Computed values

formula  system  method  remark  transition-state energy (relative to the separated reactants) [eV]  activation barrier (from the adsorbed state) [eV]
clean Ru(0001)  reaction [C4H9S]* + Ta(NtBu)(NMe2)3 → NMe2* + [C4H9S]Ta(NtBu)(NMe2)2 (Ta(NtBu)(NMe2)3 = (tert-butylimido)tris(dimethylamido)tantalum) at a full inhibitor layer of butanethiol (bound by BuSH → C4H9S* + ½ H2; 5.7 per nm²), less one molecule per cell,, supercell area of 1.57 nm²  rev-vdW-DF2//r²SCAN+rVV10  not checked against measurements; from a constrained structure, not a true saddle  4.75  5.41